First-principles data

a-SiO2 (4.1 OH/nm²), those unreacted O-H bonds that were held in place (2 per cell) around the step O-H* + O-HfI3* → (O)2HfI2* + HI (earlier: HfI4 binds at O-H and loses I as HI), 1.5 nm² cell by finite-field PBEsol (remark: not checked against measurements; one small patch, and a learned potential made the glass; each bond is taken as a local mode) -> total integrated IR intensity of their stretching bands before the step (out-of-plane polarization) 19 km/mol
a-HfO2 (6.7 OH/nm²), those unreacted O-H bonds that were held in place (1 per cell) around the step O-H* + O-HfCl3* → (O)2HfCl2* + HCl (earlier: HfCl4 binds at O-H and loses Cl as HCl), 1.2 nm² cell by finite-field PBEsol (remark: not checked against measurements; one small patch, and a learned potential made the glass; the product may have lower forms; each bond is taken as a local mode) -> total IR intensity of their stretching modes after the reaction step (electric field normal to the surface) 46 km/mol
Si(001)-(2×1):H surface, those unreacted Si-H bonds that were held in place (14 per cell) around the step H* + H* → H2(g) (with one atom from each of two neighbouring top atoms that aren't dimerised (SiH-H and GeH-H); each site atom also has an outer H), 2.4 nm² cell by finite-field PBEsol (remark: not checked against measurements; each bond is taken as a local mode) -> total integrated IR intensity of their stretching bands before the step (out-of-plane polarization) 182 km/mol
H–Ge(100)(2×1) with one Ge–H bond per dimer atom, those unreacted Ge-H bonds that were held in place (5 per cell) around the step Ge-H* + MoO2Cl2 → Ge-MoO2Cl* + HCl, 1.3 nm² cell by finite-field PBEsol (remark: not checked against measurements; each bond is taken as a local mode) -> total integrated IR intensity of their stretching bands before the step (out-of-plane polarization) 127 km/mol
a-InGaZnO4 (6.9 OH/nm²), those unreacted O-H bonds that were held in place (4 per cell) around the step O-SiH3* + H2O → O-SiH2(OH)* + H2 (earlier: SiH3(NiPr2) binds at O-H and loses NiPr2 as HNiPr2), 1.2 nm² cell by finite-field PBEsol (remark: not checked against measurements; one small patch, and a learned potential made the glass; each bond is taken as a local mode) -> total integrated IR intensity of their stretching bands before the step (out-of-plane polarization) 107 km/mol
surface-hydroxylated α-Al2O3(0001) with bridge-bonded OH at an areal density of 15.3 nm⁻², those unreacted O-H bonds that were held in place (15 per cell) around the step O-H* + HfBr4 → O-HfBr3* + HBr, 1.4 nm² cell by finite-field PBEsol (remark: not checked against measurements; each bond is taken as a local mode) -> total integrated IR intensity of their stretching bands before the step (out-of-plane polarization) 89 km/mol